Simulation summary

Within HSE06, BiIn6Pt3 (Cm) is found to have a density of states within about 0.4 eV of the Fermi level of 0.292 states/eV per atom.
Within OFR2, Sc2LaAl9 (R-3m) is found to have a density of states within about 0.4 eV of the Fermi level of 0.518 states/eV per atom.
Within PBEsol, AlIr2YZr (F222) is found to have a density of states within about 0.4 eV of the Fermi level of 0.697 states/eV per atom.
Y2Zn3Zr (C2/m) was studied in WC, where its density of states within about 0.4 eV of the Fermi level equals 0.932 states/eV per atom.
PdTa (P4/mmm) was studied in PBEsol, where its density of states within about 0.4 eV of the Fermi level equals 0.690 states/eV per atom and its highest zone-centre vibration of the computed cell equals 217.3 cm⁻¹.
Within LDA, A15 IrNb3 is found to have a density of states within about 0.4 eV of the Fermi level of 0.765 states/eV per atom.
Au2CdLaZn (F222) was studied in LDA, where its density of states within about 0.4 eV of the Fermi level equals 0.528 states/eV per atom.
In2LuSc (P4/mmm) was studied in GAM, where its density of states within about 0.4 eV of the Fermi level equals 0.853 states/eV per atom.
Within optB86b-vdW, HgTi (P4/mmm) is found to have a density of states within about 0.4 eV of the Fermi level of 1.139 states/eV per atom, a spin polarisation near the Fermi level of -9.07 % and a largest spin moment on one atom of 0.434 μB.
HgPd5 (C2/m) was studied in PBEsol, where its density of states within about 0.4 eV of the Fermi level equals 1.252 states/eV per atom and its highest zone-centre vibration of the computed cell equals 213.4 cm⁻¹.
Within PBEsol, Cu4V (C2/m) (remark: not the ground state) is found to have a density of states within about 0.4 eV of the Fermi level of 0.759 states/eV per atom, a shear modulus (Hill average) of 60.46 GPa, a Young's modulus (Hill average) of 161.7 GPa, a highest zone-centre vibration of the computed cell of 275.5 cm⁻¹, a largest spin moment on one atom of 1.222 μB and a Poisson's ratio (Hill average) of 0.337.
Mg4PtAu3Ga2 (C2) was studied in PBEsol, where its density of states within about 0.4 eV of the Fermi level equals 0.325 states/eV per atom, its highest zone-centre vibration of the computed cell equals 283.7 cm⁻¹ and its energy of mixing from Mg2Pt2Ga and Mg2Au2Ga in the Immm structure equals -0.739 meV/atom.
Within HISS, La3SbBiAs (C2/c) is found to have a density of states within about 0.4 eV of the Fermi level of 0.076 states/eV per atom and a highest zone-centre vibration of the computed cell of 154.7 cm⁻¹.
AgSnSr2 (C2) was studied in r2SCAN+D3(BJ)-ATM, where its density of states within about 0.4 eV of the Fermi level equals 0.621 states/eV per atom.
HfMo2PtS8 (C2/m) was studied in MVS, where its density of states within about 0.4 eV of the Fermi level equals 0.483 states/eV per atom.
Within TM, D019 MoRh3 (P63/mmc) is found to have a density of states within about 0.4 eV of the Fermi level of 0.817 states/eV per atom.
HfPtTe6Zr (Cm) was studied in vdW-DF-cx, where its density of states within about 0.4 eV of the Fermi level equals 0.317 states/eV per atom.
B2 ruthenium aluminide was studied in LDA, where its density of states within about 0.4 eV of the Fermi level equals 0.753 states/eV per atom.
Within r2SCAN+D3(BJ), AgSbSn (Pmc21) is found to have a density of states within about 0.4 eV of the Fermi level of 0.384 states/eV per atom.
Within HSE06, Ir2RhTa3Zr6 (Cmmm) ((100) plane strained biaxially by +0.75%) is found to have a density of states within about 0.4 eV of the Fermi level of 0.642 states/eV per atom, an energy relative to the unstrained cell of 1.756 meV/atom and a mean in-plane stress, positive in tension of 1.980 GPa.
Within PBEsol, NP3Sr4 (Cm) is found to have a density of states within about 0.4 eV of the Fermi level of 0.434 states/eV per atom and a highest zone-centre vibration of the computed cell of 958.4 cm⁻¹.
Ga2GeSb2Te7 (P-3m1) was studied in r2SCAN, where its density of states within about 0.4 eV of the Fermi level equals 0.293 states/eV per atom.
Within BEEF-vdW, Bi5O12Ti2 (C2/m) is found to have a density of states within about 0.4 eV of the Fermi level of 0.282 states/eV per atom.
Within LDA, La2SbSe (C2/m) is found to have a density of states within about 0.4 eV of the Fermi level of 0.495 states/eV per atom.
Hf2V (P4/nmm) was studied in rVV10, where its density of states within about 0.4 eV of the Fermi level equals 1.293 states/eV per atom.
AsP2Sb (Cm) was studied in r2SCAN+D3(BJ), where its density of states within about 0.4 eV of the Fermi level equals 0.136 states/eV per atom, its highest zone-centre vibration of the computed cell equals 394.4 cm⁻¹ and its energy of mixing from AsP and SbP in the P-3m1 structure equals 9.321 meV/atom.
Within PBEsol, ordered Ta1.5Nb2.5Au (Amm2) is found to have a density of states within about 0.4 eV of the Fermi level of 0.936 states/eV per atom, a highest zone-centre vibration of the computed cell of 222.2 cm⁻¹ and an energy of mixing from Ta4Au and Nb4Au in the Fmmm structure of -3.841 meV/atom.
ordered YSi0.25Ge0.75 (Cm) was studied in rev-vdW-DF2, where its density of states within about 0.4 eV of the Fermi level equals 0.529 states/eV per atom.
Co5Ge (P2/m) was studied in r2SCAN+rVV10, where its density of states within about 0.4 eV of the Fermi level equals 0.733 states/eV per atom, its spin polarisation near the Fermi level equals -54.61 % and its largest spin moment on one atom equals 1.788 μB.
Experimentally, FePd (CuAu (L1_0) type, ordered, P4/mmm) has an ordered moment of 2.9 μB (for Fe, extrapolated to 0 K, neutron diffraction and magnetization). Within LAK, FePd (Fddd) is found to have a density of states within about 0.4 eV of the Fermi level of 0.776 states/eV per atom, a spin polarisation near the Fermi level of -71.84 % and a largest spin moment on one atom of 3.294 μB.
Within optB88-vdW, NbAg3Au (Cm) is found to have a density of states within about 0.4 eV of the Fermi level of 0.801 states/eV per atom.
Within r2SCAN, PSSeZr2 (P2/m) is found to have a density of states within about 0.4 eV of the Fermi level of 0.309 states/eV per atom.